Calculated properties

| Crystal | Space group | Case | Method | Work function [eV] |
|---|---|---|---|---|
| GaCu₃Au₃(101̄0) | No. 176 | slab thickness = 12.5 Å | rMS-RPBEl | 4.62 |
| Pd3AgTe | P21/m | (010) surface, 9.4 Å film | r2SCAN meta-GGA | 4.62 |
| WTa₄(100) | No. 87 | slab thickness = 7.3 Å | DFT-LDA | 3.90 |
| FeVTi₂(110) | No. 123 | slab thickness = 8.3 Å | HSE03 | 4.27 |